At the r2SCAN+rVV10 level, C₆H₈Cl₂CuN₄ (P-1, #2) shows a modulus of rigidity of 7.8 GPa, an elastic modulus (E) of 20.4 GPa, a lateral contraction ratio ν of 0.31, a ρ_calc of 2.07 g/cm^3, a hydrostatic bulk modulus of 17.5 GPa and a Ranganathan–Ostoja-Starzewski anisotropy index of 2.0.
At the r2SCAN meta-GGA level, Be₂Rb₂Si₂O₇ (Pnn2, #34) shows a modulus of rigidity of 23.7 GPa, an elastic modulus (E) of 62.1 GPa, a lateral contraction ratio ν of 0.31, a ρ_calc of 3.11 g/cm^3, a hydrostatic bulk modulus of 49.9 GPa and a Ranganathan–Ostoja-Starzewski anisotropy index of 6.3. Experimentally, Be2Rb2Si2O7 (Pnn2) has a density of 3.2 g/cm³ (single crystal).
According to r2SCAN meta-GGA, PtNi₂B (Cmcm, #63) has a modulus of rigidity of 67.0 GPa, an elastic modulus (E) of 184 GPa, a lateral contraction ratio ν of 0.37, a ρ_calc of 12.9 g/cm^3, a hydrostatic bulk modulus of 243 GPa and a Ranganathan–Ostoja-Starzewski anisotropy index of 1.1.
At the r2SCAN meta-GGA level, KCu4S3 (P4/mmm) shows a modulus of rigidity of 21.4 GPa, an elastic modulus (E) of 56.5 GPa, a lateral contraction ratio ν of 0.32, a ρ_calc of 4.68 g/cm^3, a hydrostatic bulk modulus of 52.4 GPa and a Ranganathan–Ostoja-Starzewski anisotropy index of 0.51. Measurements on it find a density of 4.565 g/cm³ (tetragonal, X-ray density).
At the r2SCAN meta-GGA level, ScRhPdSn (F-43m) shows a modulus of rigidity of 40.3 GPa, an elastic modulus (E) of 111 GPa, a lateral contraction ratio ν of 0.38, a ρ_calc of 9.13 g/cm^3, a hydrostatic bulk modulus of 154 GPa and a Ranganathan–Ostoja-Starzewski anisotropy index of 2.8.
At the r2SCAN meta-GGA level, Ba2InSn2 (C2/m) shows a modulus of rigidity of 19.3 GPa, an elastic modulus (E) of 48.1 GPa, a lateral contraction ratio ν of 0.25, a ρ_calc of 5.78 g/cm^3, a hydrostatic bulk modulus of 31.2 GPa and a Ranganathan–Ostoja-Starzewski anisotropy index of 0.35.
At the r2SCAN meta-GGA level, D019 Co₃W shows a modulus of rigidity of 133 GPa, an elastic modulus (E) of 340 GPa, a lateral contraction ratio ν of 0.28, a ρ_calc of 13 g/cm^3, a hydrostatic bulk modulus of 254 GPa and a Ranganathan–Ostoja-Starzewski anisotropy index of 0.18.
At the r2SCAN meta-GGA level, FeSi₃ (P2₁/m, #11) shows a modulus of rigidity of 106 GPa, an elastic modulus (E) of 260 GPa, a lateral contraction ratio ν of 0.22, a ρ_calc of 4.27 g/cm^3, a hydrostatic bulk modulus of 153 GPa and a Ranganathan–Ostoja-Starzewski anisotropy index of 0.34.
At the r2SCAN meta-GGA level, HfNbFeSi2 (C2/m) shows a modulus of rigidity of 107 GPa, an elastic modulus (E) of 266 GPa, a lateral contraction ratio ν of 0.24, a ρ_calc of 8.52 g/cm^3, a hydrostatic bulk modulus of 172 GPa and a Ranganathan–Ostoja-Starzewski anisotropy index of 0.36.
According to r2SCAN meta-GGA, L12 Al₃Er has a modulus of rigidity of 73.0 GPa, an elastic modulus (E) of 171 GPa, a lateral contraction ratio ν of 0.17, a ρ_calc of 5.54 g/cm^3, a hydrostatic bulk modulus of 86.2 GPa and a Ranganathan–Ostoja-Starzewski anisotropy index of 0.00. Experiment gives Al3Er (Pm-3m) a density of 5.498 g/cm³ (X-ray density).
At the r2SCAN meta-GGA level, Nb₅Se₄ (I4/m, #87) shows a modulus of rigidity of 54.5 GPa, an elastic modulus (E) of 142 GPa, a lateral contraction ratio ν of 0.31, a ρ_calc of 7.60 g/cm^3, a hydrostatic bulk modulus of 122 GPa and a Ranganathan–Ostoja-Starzewski anisotropy index of 1.6.
At the r2SCAN meta-GGA level, Pd₄RhMg₅ (P4/mmm, #123) shows a modulus of rigidity of 42.3 GPa, an elastic modulus (E) of 112 GPa, a lateral contraction ratio ν of 0.33, a ρ_calc of 6.98 g/cm^3, a hydrostatic bulk modulus of 109 GPa and a Ranganathan–Ostoja-Starzewski anisotropy index of 2.6.
According to r2SCAN meta-GGA, NiCa₂Ge₃ (Fmmm, #69) has a modulus of rigidity of 43.0 GPa, an elastic modulus (E) of 106 GPa, a lateral contraction ratio ν of 0.23, a ρ_calc of 4.68 g/cm^3, a hydrostatic bulk modulus of 61.4 GPa and a Ranganathan–Ostoja-Starzewski anisotropy index of 0.70.
At the r2SCAN meta-GGA level, Ru₄FeHf₃ (P4/mmm, #123) shows a modulus of rigidity of 105 GPa, an elastic modulus (E) of 271 GPa, a lateral contraction ratio ν of 0.29, a ρ_calc of 12.9 g/cm^3, a hydrostatic bulk modulus of 211 GPa and a Ranganathan–Ostoja-Starzewski anisotropy index of 0.18.
According to r2SCAN meta-GGA, MoO3 (Pc) has a modulus of rigidity of 27.3 GPa, an elastic modulus (E) of 64.5 GPa, a lateral contraction ratio ν of 0.18, a ρ_calc of 4.40 g/cm^3, a hydrostatic bulk modulus of 32.2 GPa and a Ranganathan–Ostoja-Starzewski anisotropy index of 3.2. Measurements on MoO3 (orthorhombic, Pnma) find a density of 4.69 g/cm³.
According to r2SCAN+U, Sr4CaYCu4Co2O14 (C2/m) has a modulus of rigidity of 61.1 GPa, an elastic modulus (E) of 157 GPa, a lateral contraction ratio ν of 0.29, a ρ_calc of 5.38 g/cm^3, a hydrostatic bulk modulus of 123 GPa and a Ranganathan–Ostoja-Starzewski anisotropy index of 0.10.